BF3 on Si(100)-(2×1) bearing a NH2–H pair on every dimer in the same-side (non-alternating) arrangement along the row (coverage 0.85 per nm², intact) was studied in r²SCAN+rVV10, where its shortest bond length between an B atom of the adsorbate and an N atom of the surface equals 1.61 Å and its largest Δr(B–F) upon adsorption equals 0.083 Å.